{"compound": "cubic boron arsenide", "space_group": "F-43m", "system": "O atom occupying an As lattice site, charge -1, 2 unpaired electrons, O relaxed off the site", "method": "hybrid DFT (HSE06)", "remark": "from a small supercell, whose images affect the defect strongly", "interatomic distance from O to each of its 2 nearest B among the neighbours of O and of its original site [Å]": 1.42, "spring constant for stretching between oxygen and each of the 2 closest boron atoms adjacent to it or to its initial position [eV/Å²]": 17.0, "O···B contact distance for the 3rd to 4th closest of the B atoms adjacent to O or to its site before relaxation [Å]": 2.80, "radial force constant for the 3rd to 4th shortest O–B contacts (counting B atoms neighbouring O or its unrelaxed site) [eV/Å²]": 0.7}
{"compound": "Ag_Cu in Cu(110) (site depth 1.2 Å)", "method": "RPBE on rescaled rev-vdW-DF2 geometries", "remark": "the same calculation in rev-vdW-DF2 missed its lab check on pure metals", "substitutional formation energy E_form (Ag supplied by solid silver, Cu removed to solid copper) [eV]": 0.25, "segregation energy ΔE_seg referenced to a like site 3.7 Å beneath the surface (negative values favour this site) [eV]": -0.16}
{"compound": "gaseous Nb(NtBu)F⁺", "system": "doublet, cation of: (tert-butylimido)fluoroniobium", "method": "ωB97X-D3(BJ)", "zero point energy (ZPE) [eV]": 3.522}
{"compound": "initially bare AlN(10-10), after adsorbing 2.2 HBr per nm²", "system": "0.93 nm² cell", "method": "r2SCAN+rVV10", "⟨q_Bader⟩ before modification, surface N sites taking up 1 added H [e]": -2.42, "post-modification mean Bader charge of surface N bound to 1 added H [e]": -2.09, "initial mean bond distance to back-bonded Al neighbors, intact bonds, for surface N that takes up 1 added H [Å]": 1.804, "average length of the unbroken N–Al back bonds after surface modification, for surface N atoms with 1 added H attached [Å]": 1.879}
{"compound": "clean RuAl(110)", "system": "C atom (in C2H5Ga; bonded to 3 H and C) of reacted GaEt3 (split into C2H5Ga (on Al and Ru) and 2 × C2H5 (on Ru)), coverage 1.00 per nm²", "method": "r2SCAN ΔSCF on r2SCAN+rVV10 geometries", "remark": "its lab check passed, but had no case like this; other products may be lower; the hole is probably overscreened in this small cell; a charge-transfer final state, so the main line may lie higher", "carbon 1s electron binding energy below the Fermi level after calibration against a single experimental peak [eV]": 285.04}
{"compound": "hexagonal Al3Zr4", "space_group": "P6/mmm", "system": "V_Zr–V_Al complex", "method": "r2SCAN + transition-state theory with r2SCAN vibrations", "remark": "this method missed its lab check on diffusion in compounds; a lower path may exist; uses lower magnetic states in which it wasn't relaxed", "log10(D_defect,c / cm² s⁻¹) at 300 °C": -22.3}
{"compound": "Heusler Pd2ScAl", "space_group": "Fm-3m", "method": "DFT (r2SCAN)", "remark": "not checked against measurements; the lattice has imaginary phonons at 295 K in one or more functionals", "fraction of the Fermi surface area on open sheets [%]": 99, "closed hole pockets, proportion of FS area [%]": 1}
{"compound": "phosphosilicate glass (PSG) with P:Si = 1:8 (Si32P4O74 model)", "system": "one triplet O2 molecule", "method": "transition-state theory on r2SCAN on r2SCAN+rVV10 geometries", "remark": "not checked against measurements; the glass is a bond-switching model; the search can miss sites where the gas takes an electron or reacts; uncertain by an order of magnitude or more; a real film may be far more permeable", "log10 permeability in mol/(m s Pa) at 25 °C (dilute-gas limit, median of 5 cells)": -29.8, "log10 permeability in mol/(m s Pa) at 200 °C (dilute-gas limit, median of 5 cells)": -24.5, "log10 permeability in mol/(m s Pa) at 400 °C (dilute-gas limit, median of 5 cells)": -21.7, "log10 permeability in mol/(m s Pa) at 900 °C (dilute-gas limit, median of 5 cells)": -18.8}